| Compound | Space group | System | Functional | Result |
|---|---|---|---|---|
| cubic Ti2Mn3CoGa2 | Pn-3m, cubic | - | r2SCAN meta-GGA | ΔHf -0.29 eV per atom |
| orthorhombic La2Sc3Ni5 | Pmm2, orthorhombic | - | r2SCAN meta-GGA | volume per atom 18.4 Å^3/atom |
| trigonal Ta2WC3 | P-3m1, trigonal | compare: mixture | BEEF-vdW against the same mixture relaxed again | E(compound) − E(competing-phase mixture) in BEEF-vdW 143 meV per atom |
| rhombohedral K2Pd3Ge | R-3m, rhombohedral | - | r2SCAN meta-GGA | volume per atom 19.8 Å^3/atom |